DFT results

RuTaO4 (P2_12_12)
functional: r2SCAN
calculated E_g: 0.4 eV

Ba2MgO2F2 (I4/mmm)
functional: r2SCAN
calculated E_g: 3.8 eV

NaNb3O8 (P2_1/m)
functional: r²SCANh
calculated E_g: 3.6 eV

Mg4Al6OS12 (I-43m)
functional: HSE06
calculated E_g: 2.8 eV